1. tetragonal AlB3N4 [P-4m2], ε_biax = +3% in the (110) plane, all other strains zero: r²SCAN calculated smallest direct gap 4.026 eV
2. monoclinic Ti4CrC5 [C2/m]: PBE volume 9.8 Å³ per atom
3. rhombohedral calcium nitride bromide [R-3m], ε_biax = +2.25% in the (0001) plane, all other strains zero: r²SCAN calculated band gap 2.83 eV
4. SrCdAsF [P4/nmm]: SevenNet-l3i5 (machine-learned potential) volume 21.9 Å³ per atom
5. trigonal CdZnTe2 [P3m1]: PBE (remark: without LO-TO splitting) highest zone-center phonon frequency 164 cm⁻¹
6. LuAlO3 [Imma], +4.5% shear strain between [100] and [010]: PBEsol calculated band gap 4.54 eV
7. orthorhombic TaFe6Si6 [Cmmm]: PBEsol density of states within about 0.4 eV of the Fermi level 1.181 states/eV per atom, largest spin moment on one atom 1.137 μB
8. ZrN [P63/mmc], started as P-3m1: LAK density of states within about 0.2 eV of the Fermi level 0.272 states/eV per atom, energy relative to the rocksalt structure 39.32 meV/atom
9. cubic YSi3 [Pm-3m], pressure: 10 GPa: PBE volume 16.1 Å³ per atom
10. trigonal Ti2NbAlC2 [P3m1], pressure: 6 GPa: PBE density of states within about 0.4 eV of the Fermi level 0.323 states/eV per atom
11. tetragonal Sr3Zr3In2N2 [P-4m2]: PBEsol density of states within about 0.2 eV of the Fermi level 0.566 states/eV per atom
12. TaNbAsP [P3m1], +2.4% shear strain between [11-20] and [0001]: PBE density of states within about 0.2 eV of the Fermi level 0.194 states/eV per atom, energy relative to the unstrained cell 5.457 meV/atom, shear stress 4.325 GPa
13. orthorhombic KLaHf2O6 [Amm2], pressure: 8 GPa: HSE06@PBE calculated smallest direct gap 5.496 eV
14. monoclinic CdZnO2 [Cm]: PBE shortest distance from O to its first shell of neighbours 2.005 Å, longest distance from O to its first shell of neighbours 2.261 Å
15. hexagonal gallium(III) arsenide [P63/mmc]: PBEsol formation energy -0.03 eV per atom [lab value: GaAs (F-43m): formation enthalpy -0.368 eV/atom (298 K)]
16. CuAu-I GaAlAs2, [001] axis strained uniaxially by +1%: LDA (remark: doubtful) static dielectric constant 13.4